Within rVV10, Sn2GeZnO4 (Pm) is found to have an average distance d_avg from Sn to the 4 nearest atoms of 2.272 angstrom and an average distance d_avg from Ge to the 4 nearest atoms of 2.114 angstrom.

Sn2Si4C5Ge (Pm) was studied in DFT-PBE, where its average distance d_avg from Sn to the 4 nearest atoms equals 2.219 angstrom.

Ba2SnPbTi4O12 (Amm2) was studied in DFT-PBE, where its average distance d_avg from Sn to the 4 nearest atoms equals 2.282 angstrom.

ordered MgSn0.25Ge0.25Si0.5O3 (P1) was studied in DFT-PBEsol, where its average distance d_avg from Sn to the 4 nearest atoms equals 1.937 angstrom.

Within rVV10, ordered Sn0.5Ge0.5F2 (P2_1) is found to have an average distance d_avg from Sn to the 4 nearest atoms of 2.285 angstrom.